First-principles data

When the AlxGa1−xSb (x = 0.375)/InAs1−xSbx (x = 0.0625) interface on a (001) In0.3125Ga0.6875Sb substrate is calculated with HSE06+SOC (remark: a layer has next to no gap), the conduction band offset (InAs0.9375Sb0.0625 relative to Al0.375Ga0.625Sb) is -1.08 eV, the valence band offset (Al0.375Ga0.625Sb relative to InAs0.9375Sb0.0625) is 0.290 eV, the calculated band gap of Al0.375Ga0.625Sb is 0.806 eV and the calculated band gap of InAs0.9375Sb0.0625 is 0.0169 eV.

When an a-Si0.8Zn0.2O1.8 gate dielectric on 4H-SiC is calculated with r²SCAN with hybrid band edges (remark: a learned potential made the glass; this method failed a lab check: barrier for electrons), the electron barrier height is 2.12 eV.

When Pm-3m Ca3SnO(110) on P63/mmc BN(0001) is calculated with r²SCAN+rVV10 with HSE06 band edges, the valence band offset (Ca3SnO relative to BN) is 5.48 eV and the conduction band offset (Ca3SnO relative to BN) is 0.203 eV.

We ran r²SCAN+rVV10 on MnPd(101) (P4/mmm) on Hf(0001) (P6_3/mmc) and found that its work of separation W_sep is 3.82 J/m2, its shortest interatomic distance across the interface is 2.61 Å and its contact potential difference Φ(MnPd) − Φ(Hf) is 0.131 eV.

We ran r²SCAN+rVV10 with HSE06 band edges on P-3m1 Rb2PtC2(10-10) on P-1 HfZrO4(001) [baddeleyite (001)] and found that its valence band offset (Rb2PtC2 relative to HfZrO4) is 5.17 eV and its conduction band offset (Rb2PtC2 relative to HfZrO4) is 1.29 eV.

When CdSe(10-10) (P6_3mc) with a CuBS2(110) (I-42d) overlayer is calculated with r²SCAN+rVV10 with HSE06 band edges, the valence band offset (CuBS2 relative to CdSe) is 0.556 eV and the conduction band offset (CuBS2 relative to CdSe) is 1.83 eV.

When SrTa2O6(001) (Pnma) on Bi2Sn2O7(110) (Fd-3m) is calculated with r²SCAN+rVV10, the work of separation W_sep is 1.07 J/m2, the shortest interatomic distance across the interface is 2.02 Å and the interface dipole potential is -0.188 eV.

When tetragonal ordered Mg0.25Cd0.5Zn0.25Te (space group I-4) is calculated with HSE06, the calculated smallest direct band-gap energy Eg,dir is 2.08 eV.

When wolframite-type ScTaO4 (space group P2/c) is calculated with evGW0, the calculated band gap is 6.66 eV.

When V3Sb(100) (Pm-3n) on Ni3Ge(110) (Pm-3m), fit 3 is calculated with r²SCAN+rVV10, the work of separation W_sep is 4.78 J/m2, the shortest interatomic distance across the interface is 2.31 Å and the contact potential difference Φ(V3Sb) − Φ(Ni3Ge) is -0.821 eV.

When C(100) (Fd-3m) on TeO3(01-12) (R-3c) is calculated with r²SCAN+rVV10, the work of separation W_sep is 2.45 J/m2, the shortest interatomic distance across the interface is 1.35 Å and the interface dipole potential is -3.81 eV.

We ran r²SCAN on O in Cu at 800 K and found that its free energy of solute segregation to grain boundaries is -0.779 eV, its grain boundary segregation energy for the lowest-energy site is -1.21 eV and its volume change per solute atom is 11.5 Å3.

We ran r²SCAN+rVV10 with HSE06 band edges on R-3m NaYS2(10-14) on P42/mnm SnO2(100) and found that its valence band offset (NaYS2 relative to SnO2) is 2.46 eV and its conduction band offset (NaYS2 relative to SnO2) is 2.79 eV.

When Co on GaAs is measured, the Schottky barrier for electrons is 0.86 eV (300 K, n-type, highest reported value) and the Schottky barrier for holes is 0.61 eV (single crystal, (100) face, p-type, I-V). We ran r²SCAN+rVV10 with HSE06 band edges on Fm-3m Co(100) on F-43m GaAs(100) (remark: this method failed a lab check: a barrier's change between two metals on one substrate) and found that its Schottky barrier height for electrons is 1.06 eV and its Schottky barrier height for holes is 0.247 eV.

We ran r²SCAN+rVV10 on P63/mmc V2AlC(0001) on P63/mmc V2GaC(0001) and found that its work of separation W_sep is 6.09 J/m2, its shortest interatomic distance across the interface is 2.77 Å and its contact potential difference Φ(V2AlC) − Φ(V2GaC) is -0.00439 eV.

We ran r²SCAN+rVV10 on YSi2(001) (I4_1/amd) on Li2S(110) (Fm-3m), fit 2 (remark: this method failed a lab check: work of separation) and found that its work of separation W_sep is 0.734 J/m2.

When BeNi on amorphous HfO2 is calculated with r²SCAN (remark: a learned potential made the glass; this method failed a lab check: effective work function on HfO₂), the Φm,eff is 3.91 eV.

We ran r²SCAN+rVV10 on TiC(100) (Fm-3m) on LaP(100) (Fm-3m), fit 2 and found that its shortest interatomic distance across the interface is 2.68 Å and its interface dipole potential is 0.815 eV.

When GeSe(001) (Pnma) with a CdZnTe2(100) (P-4m2) [zincblende (110)] overlayer is calculated with r²SCAN+rVV10 with HSE06 band edges, the valence band offset (CdZnTe2 relative to GeSe) is -0.380 eV and the conduction band offset (CdZnTe2 relative to GeSe) is -0.183 eV.

We ran r²SCAN+rVV10 on NiSb2(101) (Pnnm) on AuSn(10-11) (P6_3/mmc) and found that its work of separation W_sep is 1.22 J/m2, its shortest interatomic distance across the interface is 2.61 Å and its contact potential difference Φ(NiSb2) − Φ(AuSn) is 0.00859 eV.

We ran r²SCAN+rVV10 on GaP(110) (F-43m) on MgB7(001) (Imma) and found that its work of separation W_sep is 1.81 J/m2, its shortest interatomic distance across the interface is 1.97 Å and its interface dipole potential is 0.555 eV.

When CoGe2(201) (Cmce) on GaP(110) (F-43m) is calculated with r²SCAN+rVV10 (remark: this method failed a lab check: work of separation), the work of separation W_sep is 1.31 J/m2.

When Ir(111) (Fm-3m) on Na2S(111) (Fm-3m) is calculated with r²SCAN+rVV10, the shortest interatomic distance across the interface is 3.09 Å and the interface dipole potential is 2.22 eV.

We ran r²SCAN+rVV10 with HSE06 band edges on CuGaS2(110) (I-42d) with a ScNbO4(110) (P2/c) overlayer and found that its valence band offset (ScNbO4 relative to CuGaS2) is -2.91 eV and its conduction band offset (ScNbO4 relative to CuGaS2) is 0.0461 eV.